Relaxed structures from a DFT study of In on Cd's site at the Cd core of the 30° Shockley partial in CdTe (F-43m)

They can include metastable forms and reference structures, such as a clean host or a free molecule. Learned potentials proposed many of the starting structures, and made any amorphous part.

The defect in the dipole's cell (Cd287InTe288, charge -1), relaxed in r2SCAN:
576
Lattice="24.8616 -22.7179 1.0841 23.4425 22.7179 -1.3517 0 0 18.5481" pbc="T T T"
Cd 33.178 11.872 -0.665
Te 30.517 10.887 -0.555
Cd 17.081 11.766 -0.555
Te 27.886 7.091 -0.469
Cd 22.483 8.006 -0.458
Cd 30.548 8.058 -0.547
Te 22.473 10.852 -0.488
Cd 25.15 11.808 -0.491
Te 17.117 14.625 -0.544
Te 25.168 14.648 -0.454
Cd 19.807 15.564 -0.457
Cd 27.846 15.618 -0.501
Cd 27.96 4.256 -0.384
Te 19.875 18.412 -0.354
Te 27.892 18.451 -0.409
Cd 22.566 19.382 -0.349
Cd 25.512 0.473 -0.163
Cd 17.445 0.379 -0.061
Te 20.355 -4.249 0.125
Cd 23.014 -3.308 0.053
Cd 31.092 -3.335 0.083
Te 36.637 -4.161 0.151
Te 17.765 -8.034 0.349
Cd 36.602 -7.037 0.301
Cd 15.044 -3.245 0.345
In 37.247 0.76 0.417
Cd 12.415 -7.074 0.619
Cd 39.361 -3.346 0.633
Te 9.735 -8.03 0.735
Te 12.398 -4.277 0.692
Cd 7.131 -3.277 0.854
Te 47.596 -0.492 0.885
Te 7.231 -0.444 0.968
Cd 44.944 0.472 0.963
Te 39.728 -0.536 1.146
Cd 4.597 0.508 1.098
Te 4.868 3.341 1.338
Cd 7.59 4.261 1.341
Cd 39.917 4.344 1.326
Te 7.652 7.115 1.442
Te 39.923 7.158 1.418
Cd 10.369 7.99 1.549
Te 13.114 3.182 1.615
Te 37.267 3.407 1.64
Cd 34.53 8.136 1.629
Te 34.526 10.948 1.649
Cd 13.063 11.808 1.63
Te 15.756 7.042 1.728
Cd 15.772 4.175 1.778
Cd 31.971 4.269 1.789
Te 31.898 7.103 1.764
Cd 18.436 7.982 1.814
Cd 26.525 8.035 1.845
Te 18.437 10.839 1.772
Te 26.499 10.872 1.826
Cd 21.118 11.782 1.829
Cd 29.172 11.836 1.768
Te 29.177 14.667 1.81
Te 21.261 3.306 1.926
Te 29.321 3.305 1.937
Te 23.854 7.086 1.866
Te 21.149 14.63 1.861
Cd 23.832 15.59 1.869
Cd 26.576 19.409 1.919
Cd 13.592 0.31 1.988
Cd 23.927 4.245 1.951
Te 23.891 18.431 1.963
Te 35.043 -0.386 2.055
Cd 29.506 0.477 2.137
Te 26.86 -0.485 2.169
Cd 21.504 0.478 2.161
Te 18.868 -0.483 2.252
Te 24.38 -4.252 2.376
Te 32.526 -4.227 2.405
Cd 27.05 -3.318 2.358
Cd 35.197 -3.227 2.402
Te 21.705 -19.413 2.542
Cd 24.386 -18.44 2.46
Te 24.47 -15.601 2.54
Cd 27.156 -14.648 2.506
Te 27.181 -11.804 2.524
Cd 29.869 -10.865 2.534
Te 21.781 -8.028 2.544
Te 29.866 -8.015 2.483
Cd 24.452 -7.086 2.481
Cd 32.555 -7.086 2.529
Cd 19.007 -3.307 2.451
Cd 19.16 -14.628 2.636
Te 35.243 -11.858 2.614
Cd 21.816 -10.857 2.574
Te 37.94 -8.037 2.634
Te 16.37 -4.285 2.629
Te 19.143 -11.805 2.675
Cd 16.419 -7.096 2.676
Cd 13.77 -10.852 2.857
Te 13.752 -8.039 2.92
Cd 40.643 -7.16 2.865
Te 40.703 -4.304 2.958
Cd 11.121 -3.276 3.038
Cd 8.408 -7.072 3.061
Cd 43.404 -3.357 3.053
Te 8.436 -4.253 3.154
Te 11.184 -0.47 3.328
Te 43.645 -0.515 3.296
Cd 8.575 0.54 3.269
Te 3.269 -0.467 3.412
Cd 41.046 0.547 3.431
Cd 0.621 0.489 3.478
Te 8.945 3.35 3.667
Te 41.188 3.357 3.661
Cd 38.586 8.105 3.744
Cd 11.715 4.184 3.863
Cd 35.874 4.384 3.927
Te 11.697 7.052 3.892
Te 35.903 7.191 3.921
Cd 14.393 7.965 4.042
Te 14.401 10.84 3.964
Cd 33.175 11.879 3.975
Te 17.206 3.286 4.14
Te 33.284 3.327 4.149
Te 19.81 7.076 4.146
Cd 30.545 8.056 4.08
Te 30.517 10.886 4.079
Cd 17.087 11.766 4.091
Cd 25.15 11.812 4.147
Te 17.122 14.624 4.105
Cd 27.847 15.621 4.136
Cd 19.874 4.228 4.233
Cd 27.96 4.264 4.241
Te 27.882 7.097 4.165
Cd 22.487 8.014 4.181
Te 22.473 10.858 4.151
Te 25.168 14.651 4.184
Cd 19.811 15.564 4.183
Te 27.893 18.454 4.226
Cd 33.542 0.512 4.327
Te 25.303 3.307 4.278
Te 19.877 18.412 4.284
Cd 22.57 19.378 4.293
Te 30.907 -0.489 4.441
Te 14.9 -0.503 4.497
Te 22.863 -0.477 4.489
Cd 25.511 0.478 4.472
Cd 17.519 0.476 4.573
Cd 28.402 -18.435 4.745
Te 28.434 -4.247 4.684
Cd 23.023 -3.307 4.69
Cd 31.117 -3.326 4.703
Te 25.705 -19.393 4.775
Te 28.489 -15.59 4.823
Cd 31.189 -14.66 4.848
Cd 25.835 -10.862 4.841
Te 25.814 -8.022 4.801
Cd 28.494 -7.09 4.793
Te 20.368 -4.259 4.768
Te 36.615 -4.174 4.78
Cd 20.43 -18.427 4.876
Cd 23.151 -14.641 4.864
Te 23.156 -11.806 4.889
Te 31.215 -11.807 4.856
Cd 33.915 -10.897 4.931
Te 33.919 -8.028 4.859
Cd 20.431 -7.084 4.866
Cd 36.598 -7.054 4.93
Cd 15.026 -3.281 4.946
Te 20.472 -15.596 4.95
Cd 17.798 -10.863 5
Te 17.769 -8.045 4.988
Te 15.12 -11.796 5.161
Cd 12.417 -7.084 5.255
Cd 39.322 -3.384 5.265
Te 9.733 -8.024 5.374
Te 12.393 -4.278 5.351
Cd 7.134 -3.28 5.483
Te 47.609 -0.497 5.533
Te 7.246 -0.446 5.594
Cd 44.968 0.474 5.621
Te 39.625 -0.519 5.678
Cd 4.609 0.509 5.737
Cd 12.492 0.307 5.826
Te 4.877 3.342 5.974
Cd 7.606 4.257 5.999
Cd 39.951 4.384 5.997
Te 7.657 7.112 6.086
Te 39.923 7.189 6.064
Cd 37.239 0.764 6.152
Te 13.031 3.174 6.181
Cd 10.379 7.973 6.231
Cd 34.543 8.12 6.244
Te 37.249 3.518 6.262
Te 34.531 10.935 6.276
Cd 13.06 11.813 6.267
Cd 15.741 4.081 6.436
Te 15.734 6.979 6.368
Te 31.897 7.121 6.4
Te 18.43 10.819 6.415
Cd 29.171 11.835 6.401
Te 29.174 14.664 6.446
Cd 31.936 4.296 6.457
Te 23.856 7.087 6.502
Cd 18.404 7.956 6.457
Cd 26.525 8.037 6.482
Te 26.499 10.873 6.463
Cd 21.11 11.772 6.47
Te 21.147 14.623 6.502
Cd 23.83 15.585 6.509
Te 21.267 3.305 6.566
Te 29.304 3.302 6.569
Cd 23.93 4.248 6.585
Te 23.892 18.427 6.605
Cd 26.579 19.405 6.558
Te 34.855 -0.497 6.716
Cd 29.533 0.474 6.739
Te 26.877 -0.481 6.792
Cd 21.507 0.475 6.791
Te 18.873 -0.478 6.883
Te 24.387 -4.248 7.014
Te 32.501 -4.249 7.047
Cd 27.058 -3.314 6.992
Cd 24.396 -18.438 7.104
Cd 27.156 -14.648 7.143
Te 29.854 -8.023 7.119
Cd 24.457 -7.083 7.117
Cd 35.198 -3.353 7.078
Cd 18.99 -3.306 7.069
Te 21.715 -19.411 7.19
Te 24.47 -15.599 7.178
Te 27.177 -11.805 7.16
Cd 21.821 -10.851 7.212
Cd 29.864 -10.872 7.17
Te 21.785 -8.022 7.185
Cd 32.543 -7.107 7.165
Cd 19.169 -14.617 7.278
Te 35.244 -11.869 7.261
Te 19.146 -11.796 7.315
Te 37.937 -8.033 7.271
Cd 16.419 -7.082 7.303
Te 16.355 -4.276 7.259
Cd 13.77 -10.852 7.489
Cd 40.637 -7.145 7.502
Te 13.754 -8.04 7.556
Te 40.691 -4.282 7.593
Cd 8.403 -7.072 7.703
Cd 43.403 -3.358 7.686
Cd 11.083 -3.215 7.668
Te 8.423 -4.256 7.792
Te 43.595 -0.51 7.918
Cd 8.644 0.434 7.907
Te 3.274 -0.47 8.048
Cd 40.977 0.514 8.008
Cd 0.626 0.487 8.128
Te 11.233 -0.483 8.156
Te 8.928 3.288 8.314
Te 41.175 3.328 8.307
Cd 38.583 8.119 8.398
Cd 11.7 4.042 8.521
Te 11.706 6.959 8.543
Cd 35.851 4.416 8.589
Te 35.894 7.216 8.566
Te 14.396 10.829 8.595
Cd 33.179 11.872 8.602
Cd 14.375 7.954 8.664
Cd 30.539 8.068 8.719
Te 30.515 10.894 8.715
Cd 17.079 11.771 8.724
Te 17.113 14.632 8.742
Te 17.196 3.235 8.786
Te 33.272 3.332 8.789
Te 19.808 7.061 8.779
Te 27.88 7.096 8.8
Cd 22.484 8.004 8.818
Te 22.474 10.85 8.788
Cd 25.151 11.806 8.786
Te 25.17 14.646 8.821
Cd 19.805 15.567 8.818
Cd 27.848 15.616 8.774
Te 25.294 3.305 8.914
Cd 19.849 4.21 8.864
Cd 27.947 4.263 8.878
Te 19.869 18.417 8.921
Te 27.895 18.449 8.866
Cd 22.563 19.382 8.927
Te 14.861 -0.555 8.965
Cd 33.473 0.52 9.013
Te 22.856 -0.478 9.123
Te 30.858 -0.501 9.084
Cd 25.504 0.474 9.089
Cd 17.444 0.379 9.213
Te 28.425 -4.256 9.323
Cd 23.014 -3.308 9.323
Te 25.709 -19.395 9.418
Cd 28.405 -18.437 9.38
Te 25.809 -8.028 9.439
Cd 28.489 -7.099 9.434
Te 20.355 -4.249 9.398
Cd 31.107 -3.336 9.354
Cd 20.419 -18.435 9.517
Te 28.484 -15.592 9.459
Cd 31.181 -14.658 9.482
Cd 23.146 -14.647 9.502
Te 23.153 -11.812 9.527
Te 31.211 -11.805 9.493
Cd 25.833 -10.868 9.48
Te 33.913 -8.024 9.499
Cd 20.426 -7.074 9.503
Te 36.619 -4.193 9.451
Te 20.466 -15.604 9.59
Cd 17.797 -10.853 9.639
Cd 33.908 -10.888 9.563
Te 17.764 -8.035 9.622
Cd 36.6 -7.074 9.579
Cd 15.044 -3.246 9.619
Te 15.118 -11.784 9.8
Cd 12.416 -7.076 9.892
Cd 39.325 -3.367 9.916
Te 9.736 -8.03 10.007
Te 12.399 -4.279 9.966
Cd 7.134 -3.276 10.129
Te 47.573 -0.491 10.164
Te 7.236 -0.444 10.244
Te 39.593 -0.503 10.312
Cd 44.919 0.471 10.256
Cd 4.603 0.508 10.376
Te 4.87 3.341 10.613
Cd 7.592 4.26 10.616
Cd 39.939 4.37 10.647
Te 7.652 7.114 10.715
Te 39.917 7.178 10.706
Cd 10.37 7.988 10.823
Cd 37.209 0.766 10.868
Te 13.115 3.183 10.889
Te 37.231 3.521 10.901
Cd 34.532 8.136 10.894
Te 34.526 10.948 10.915
Cd 13.066 11.8 10.906
Te 15.756 7.043 11.002
Te 31.889 7.128 11.036
Te 18.438 10.839 11.047
Cd 29.174 11.834 11.045
Cd 15.773 4.176 11.053
Cd 31.918 4.306 11.102
Te 23.856 7.083 11.141
Cd 18.436 7.982 11.089
Cd 26.526 8.032 11.123
Te 26.502 10.869 11.102
Cd 21.12 11.782 11.104
Te 21.151 14.63 11.133
Te 29.179 14.665 11.085
Cd 23.833 15.589 11.143
Te 21.263 3.305 11.2
Te 29.29 3.303 11.203
Cd 23.93 4.242 11.228
Te 23.893 18.43 11.235
Cd 26.578 19.407 11.192
Te 34.823 -0.512 11.345
Cd 13.595 0.31 11.264
Te 26.834 -0.492 11.422
Cd 21.506 0.476 11.433
Cd 29.475 0.474 11.372
Te 18.869 -0.483 11.525
Te 24.375 -4.256 11.647
Cd 27.045 -3.322 11.629
Cd 24.387 -18.442 11.742
Te 32.489 -4.257 11.694
Cd 35.185 -3.365 11.745
Cd 19.007 -3.307 11.724
Te 21.703 -19.416 11.83
Te 24.465 -15.604 11.816
Cd 27.153 -14.654 11.782
Te 27.174 -11.81 11.799
Cd 21.815 -10.856 11.848
Cd 29.862 -10.879 11.81
Te 21.778 -8.028 11.817
Te 29.849 -8.03 11.76
Cd 24.45 -7.089 11.754
Cd 32.538 -7.116 11.813
Cd 19.161 -14.621 11.917
Te 35.243 -11.861 11.886
Te 19.14 -11.8 11.95
Te 37.94 -8.045 11.915
Te 16.37 -4.286 11.903
Cd 16.419 -7.096 11.95
Cd 13.77 -10.853 12.135
Cd 40.632 -7.132 12.143
Te 13.752 -8.04 12.194
Te 40.676 -4.27 12.248
Cd 8.41 -7.074 12.335
Cd 43.39 -3.354 12.324
Cd 11.122 -3.277 12.312
Te 8.438 -4.254 12.428
Cd 8.579 0.54 12.544
Te 11.187 -0.471 12.603
Te 43.552 -0.506 12.557
Te 3.267 -0.469 12.684
Cd 0.619 0.486 12.749
Cd 40.918 0.505 12.702
Te 8.947 3.351 12.941
Te 41.158 3.325 12.958
Cd 38.58 8.105 13.047
Cd 11.717 4.184 13.137
Cd 35.837 4.416 13.238
Te 11.698 7.052 13.166
Te 35.886 7.22 13.201
Te 14.401 10.839 13.241
Cd 33.178 11.876 13.247
Cd 14.394 7.964 13.317
Te 17.208 3.286 13.414
Te 33.251 3.34 13.419
Te 19.813 7.074 13.42
Te 27.884 7.091 13.442
Cd 30.546 8.056 13.372
Te 22.475 10.856 13.425
Te 30.518 10.886 13.357
Cd 17.085 11.773 13.362
Cd 25.153 11.81 13.422
Te 17.12 14.632 13.372
Cd 27.848 15.619 13.411
Cd 19.877 4.226 13.509
Cd 27.963 4.257 13.534
Cd 22.49 8.012 13.457
Te 25.169 14.649 13.458
Cd 19.811 15.566 13.453
Te 19.877 18.413 13.546
Te 27.894 18.452 13.5
Cd 33.402 0.529 13.599
Te 25.304 3.304 13.557
Cd 22.568 19.381 13.561
Te 30.795 -0.509 13.703
Cd 25.511 0.473 13.745
Te 14.903 -0.502 13.773
Te 22.862 -0.479 13.762
Cd 17.523 0.475 13.848
Cd 28.402 -18.438 14.02
Te 20.366 -4.26 14.041
Te 28.409 -4.263 13.959
Cd 23.021 -3.309 13.963
Cd 31.09 -3.336 13.997
Te 25.706 -19.397 14.053
Te 28.487 -15.594 14.097
Cd 23.137 -14.651 14.14
Cd 31.188 -14.667 14.122
Te 31.212 -11.814 14.131
Cd 25.826 -10.873 14.117
Te 25.8 -8.034 14.076
Te 33.916 -8.041 14.137
Cd 20.43 -7.085 14.141
Cd 28.479 -7.104 14.071
Te 36.629 -4.199 14.091
Cd 20.397 -18.44 14.155
Te 20.459 -15.608 14.228
Te 23.147 -11.815 14.164
Cd 33.913 -10.907 14.206
Cd 36.599 -7.071 14.217
Cd 15.027 -3.28 14.22
Cd 17.796 -10.863 14.28
Te 17.768 -8.045 14.263
Te 15.118 -11.795 14.44
Cd 12.418 -7.084 14.53
Te 9.735 -8.026 14.647
Te 12.395 -4.278 14.626
Cd 39.324 -3.277 14.566
Cd 7.136 -3.282 14.757
Te 47.587 -0.493 14.791
Te 7.247 -0.447 14.867
Cd 44.938 0.471 14.859
Te 39.456 -0.443 14.974
Cd 4.61 0.508 15.008
Cd 12.494 0.306 15.102
Te 4.879 3.34 15.248
Cd 7.607 4.256 15.273
Cd 39.877 4.336 15.302
Te 39.916 7.155 15.347
Te 7.657 7.11 15.361
Te 13.031 3.174 15.456
Te 37.192 3.492 15.517
Cd 10.379 7.971 15.506
Cd 34.533 8.129 15.536
Cd 13.06 11.811 15.547
Te 15.734 6.978 15.643
Te 34.528 10.944 15.554
Cd 15.741 4.081 15.71
Te 31.898 7.104 15.683
Cd 18.405 7.955 15.728
Te 18.43 10.818 15.683
Te 26.501 10.87 15.738
Cd 21.11 11.773 15.742
Cd 29.173 11.833 15.68
Te 29.175 14.663 15.722
Te 21.27 3.304 15.843
Cd 31.969 4.272 15.792
Te 23.859 7.084 15.778
Cd 26.53 8.033 15.761
Te 21.146 14.624 15.771
Cd 23.828 15.587 15.78
Cd 26.577 19.406 15.83
Te 34.671 -0.553 15.9
Te 29.318 3.3 15.856
Cd 23.935 4.244 15.866
Te 23.891 18.429 15.873
Cd 29.508 0.471 16.041
Te 26.855 -0.487 16.075
Cd 21.515 0.473 16.07
Te 18.879 -0.477 16.159
Cd 37.138 0.746 16.176
Te 24.377 -4.255 16.289
Te 32.465 -4.283 16.327
Cd 18.991 -3.305 16.344
Cd 27.046 -3.319 16.27
Cd 35.149 -3.343 16.344
Cd 24.381 -18.444 16.375
Cd 27.148 -14.657 16.417
Te 27.168 -11.815 16.435
Cd 29.855 -10.888 16.444
Te 29.838 -8.042 16.394
Cd 24.45 -7.089 16.394
Cd 32.526 -7.132 16.442
Te 21.7 -19.417 16.46
Te 24.462 -15.606 16.451
Te 35.245 -11.871 16.537
Cd 21.814 -10.859 16.488
Te 21.779 -8.03 16.46
Te 16.357 -4.274 16.534
Cd 19.152 -14.63 16.557
Te 19.141 -11.808 16.59
Te 37.941 -8.036 16.555
Cd 16.419 -7.081 16.579
Cd 13.769 -10.849 16.769
Te 13.754 -8.037 16.832
Cd 40.638 -7.135 16.769
Te 40.703 -4.277 16.854
Cd 11.082 -3.216 16.943
Cd 8.404 -7.074 16.977
Cd 43.414 -3.358 16.957
Te 8.422 -4.258 17.067
Te 43.627 -0.519 17.177
Cd 8.643 0.433 17.182
Te 3.27 -0.469 17.315
Cd 40.966 0.384 17.282
Te 11.232 -0.483 17.43
Cd 0.619 0.486 17.383
Te 41.159 3.248 17.568
Te 8.927 3.288 17.589
Cd 38.58 8.119 17.669
Cd 11.7 4.041 17.796
Te 11.706 6.958 17.819
Cd 35.943 4.437 17.897
Te 35.891 7.237 17.852
Cd 14.375 7.952 17.939
Te 14.396 10.827 17.872
Te 17.196 3.234 18.059
Te 33.35 3.28 18.069
Cd 19.849 4.21 18.137
Te 19.808 7.062 18.051
Te 14.861 -0.555 18.238
Te 25.303 3.304 18.195
Cd 33.485 0.42 18.305
Te 22.861 -0.476 18.406
Te 30.834 -0.505 18.382
Te 28.413 -4.264 18.598
Te 25.706 -19.396 18.685
Cd 28.403 -18.438 18.651
Te 28.485 -15.592 18.732
Te 25.804 -8.035 18.714
Cd 28.483 -7.105 18.71
Cd 20.373 -18.459 18.784
Cd 23.136 -14.658 18.777
Cd 31.181 -14.656 18.757
Te 23.148 -11.821 18.802
Te 31.213 -11.804 18.767
Cd 25.827 -10.874 18.756
Cd 33.911 -10.883 18.838
Te 33.922 -8.02 18.77
Cd 20.427 -7.074 18.778
Te 20.459 -15.623 18.861
Cd 17.799 -10.853 18.914
Te 15.122 -11.783 19.075
